DFT results

amorphous InGaZnO4 (cooled at 3 K/ps), O atom (bonded to 1 In, 1 Ga and 1 Zn at 1.83 to 2.10 Å) (the lower in coupling of 2 such), defect-free, quenched sample 1
functional: r2SCAN with semicore states
remark: such values missed their lab check; a learned potential made the glass
¹⁷O NMR quadrupolar coupling parameter C_Q: 4.70 MHz